{"formula": "(1 0 0)-oriented Ag3AsS4 surface", "sg": "#121", "case": "8.4 Å film", "xc": "HSE06", "mean distance to the nearest neighbour [Å]": 2.278, "distance between the film's outermost nuclei [Å]": 8.637, "shortest distance between two atoms [Å]": 2.141}
{"formula": "Ag2BiIn4SbTe4", "sg": "#21", "xc": "r²SCAN", "density [g/cm³]": 5.985, "mean distance to the nearest neighbour [Å]": 2.816, "lattice constant a [Å]": 6.535, "lattice constant b [Å]": 19.70, "lattice constant c [Å]": 6.536, "mean distance from Sb to its 4 nearest neighbours [Å]": 2.830}
{"formula": "(1 0 0)-oriented Ag2CaSn surface", "sg": "#59", "case": "12.2 Å film", "xc": "HISS", "theoretical band gap [eV]": 0.00}
{"formula": "(1 1 0)-oriented Pt3VZn2 surface", "sg": "#123", "case": "7.8 Å film", "xc": "LDA", "remark": "doubtful: it includes the strain energy of another functional's geometry", "surface energy [J/m2]": 2.78}
{"formula": "Ba2In6Sn", "sg": "#164", "xc": "r2SCAN+SOC", "density of states within about 0.2 eV of the Fermi level [states/eV per atom]": 0.468}
{"formula": "GaAlBAs3", "sg": "Cm", "xc": "PET-OMAD-S (machine-learned potential)", "volume [Å³/atom]": 19.4}
{"formula": "(1 0 1)-oriented Ag5Mg4Zr surface", "sg": "#123", "case": "12.4 Å film", "xc": "r²SCAN", "theoretical band gap [eV]": 0.00}
{"formula": "(0 1 0)-oriented AgCu5 surface", "sg": "#38", "case": "7.9 Å film", "xc": "HSE06", "theoretical band gap [eV]": 0.00}
{"formula": "(0 0 1)-oriented AgTe8V4 surface", "sg": "#216", "case": "5.4 Å film", "xc": "LDA", "density of states within about 0.2 eV of the Fermi level [states/eV per atom]": 0.922, "spin polarisation near the Fermi level [%]": 58.41, "largest spin moment on one atom [μB]": 1.509}
{"formula": "Ti5MoCu2", "sg": "I4/mmm", "case": "(100) surface, 11.1 Å film", "xc": "BEEF-vdW", "work function [eV]": 4.30}
{"formula": "F4O2Rb2Te", "sg": "#87", "xc": "SevenNet-l3i5 (machine-learned potential)", "bulk modulus [GPa]": 10}
{"formula": "B2LuO6Sc", "sg": "#148", "xc": "TPSSh", "remark": "doubtful: it includes the strain energy of another functional's geometry", "energy of mixing from LuBO3 and ScBO3 in the R-3c structure [meV/atom]": -1.429}